Calculated properties

Compound & Symmetry & Theory & Result \\
\hline
Li2Ga2GeS6 & Fdd2 & r2SCAN & d_NN(Ge–S) 2.21 Å; d_NN(Ga–S) 2.23 Å; d_NN(Li–S) 2.50 Å \\
CaGeSe2 & Pmc21 & r2SCAN & d_NN(Ge–Se) 2.45 Å; d_NN(Ca–Se) 2.97 Å \\